TaZrSe3Te [P3m1, #156] was studied in rev-vdW-DF2, where its formation energy equals -0.88 eV/atom.
A sheet of TiZr2S6 was studied in DFT-PBE, where its ionization energy equals 6.16 eV.
Within PET-OMat-S (machine-learned potential), ordered Mg0.25Zn0.75Se0.5Te0.5 [P3m1, #156] (ε_biax = +0.8% in the (0001) plane) is found to have an energy relative to the unstrained cell of 0.972 meV/atom and a mean in-plane stress, positive in tension of 0.696 GPa.
Within DFT-PBEsol, ordered BeCdSe1.5Te0.5 [P3m1, #156] (remark: without LO-TO splitting) is found to have a highest zone-center phonon frequency of 531 cm-1.